Calculated properties

Formula, Symmetry, Theory, Remark, Alloy formation enthalpy from the Pm3̄m parent compounds BaZrO₃ and BaPbO₃ [meV per atom]
cubic Ba₂ZrPbO₆, Fm3̄m, HSE06, doubtful: it includes the strain energy of another functional's geometry, -15.11